Simulation summary

We ran r²SCAN on Pd$_2$Au$_3$Ni$_3$ in No. 21 and found that its magnetic moment per atom is 0.36 μ_B/atom. When Cd$_2$Fe in No. 63 is calculated with LDA, the magnetic moment per atom is 0.80 μ_B/atom. When hexagonal SnMn$_3$ in No. 194 is calculated with PBEsol, the magnetic moment per atom is 1.25 μ_B/atom. When MnLaSbO$_6$ in No. 149 ((10-10) plane strained biaxially by -1%) is calculated with r²SCAN, the magnetic moment per atom is 0.33 μ_B/atom. When GaAl$_2$Mn$_6$Si$_3$ in No. 71 is calculated with r²SCAN, the magnetic moment per atom is 1.20 μ_B/atom. We ran r²SCAN+rVV10 on Cr$_2$SrC$_2$ in No. 139 ((001) plane strained biaxially by +1%) and found that its magnetic moment per atom is 0.81 μ_B/atom. We ran HSE06 on Co$_4$Cu$_3$Ge$_2$ in No. 164 and found that its magnetic moment per atom is 0.85 μ_B/atom. We ran mBEEF on CoPdAg2In in P3m1 and found that its magnetic moment per atom is 0.41 μ_B/atom. We ran r²SCAN on Cu$_2$Pt$_3$Ni$_3$Co$_4$ in No. 139 and found that its magnetic moment per atom is 0.91 μ_B/atom. We ran LDA on MoMn$_3$ in No. 71 (remark: doubtful) and found that its magnetic moment per atom is 1.12 μ_B/atom. In the lab, unstrained MnCr2S4 (spinel, Fd-3m) shows a saturation moment per atom of 0.171 μB (canted Yafet-Kittel spin structure). We ran HSE06 on MnCr2S4 in P-1 (on the lattice of MnCr2Se4) (remark: doubtful) and found that its magnetic moment per atom is 0.00 μ_B/atom. We ran LDA on RhCo$_3$ in No. 221 (cell parameters taken from Ir$_3$Rh) and found that its magnetic moment per atom is 1.61 μ_B/atom. We ran HISS on InCoSc$_2$ in No. 123 ((100) plane strained biaxially by -0.5%) and found that its magnetic moment per atom is 0.30 μ_B/atom. When HfCo5 in Cmmm is calculated with revTPSS, the magnetic moment per atom is 1.03 μ_B/atom. When Al$_2$Fe in No. 69 is calculated with HSE06, the magnetic moment per atom is 0.00 μ_B/atom. We ran PBEsol on V$_2$WC$_3$ in No. 38 and found that its magnetic moment per atom is 0.07 μ_B/atom.